galena (PbS) (Fm-3m): calculated and measured properties

### Lattice constant a
| source | value | notes |
|---|---|---|
| r2SCANh | 5.964 Å | calculated |
| PBE0 | 5.966 Å | calculated |
| GGA-PBE | 6.007 Å | calculated |
| r2SCAN meta-GGA | 5.975 Å | calculated |
| PBE+D3 | 5.933 Å | calculated |
| HSE06 hybrid DFT | 5.969 Å | calculated |
| r2SCAN0 | 5.956 Å | calculated |
| GGA-PBEsol | 5.902 Å | calculated |
| DFT-LDA | 5.843 Å | calculated |
| r2SCAN+D3 | 5.94 Å | calculated |
| SCAN | 5.955 Å | calculated |
| B3LYP | 6.076 Å | calculated |
| RPBE | 6.083 Å | calculated |
| revPBE | 6.062 Å | calculated |
| measured | 5.936 Å | cubic, 299 K |

### Poisson's ratio
| source | value | notes |
|---|---|---|
| DFT-LDA | 0.273 | calculated |
| GGA-PBE | 0.26 | calculated |
| HSE06 hybrid DFT | 0.259 | calculated |
| BEEF-vdW | 0.257 | calculated |
| HSEsol | 0.266 | calculated |
| PBE0 | 0.262 | calculated |
| PET-MAD-S 1.6 (machine-learned potential) | 0.291 | calculated |
| rSCAN | 0.268 | calculated |
| r2SCAN+rVV10 | 0.269 | calculated |
| revPBE | 0.254 | calculated |
| GGA-PBEsol | 0.268 | calculated |
| r2SCAN meta-GGA | 0.266 | calculated |
| revPBE+D3 | 0.263 | calculated |
| optB86b-vdW | 0.267 | calculated |
| measured | 0.28 | galena, isotropic mean value for mineral |

### Melting point
| source | value | notes |
|---|---|---|
| r2SCAN meta-GGA | 1321 K | calculated |
| GGA-PBEsol | 1321 K | calculated |
| measured | 1114 °C, or 1387 K | NaCl type |
| measured | 1113 °C, or 1386 K | galena |
| measured | 1350 K | cubic |
| measured | 1112 °C, or 1385 K | galena |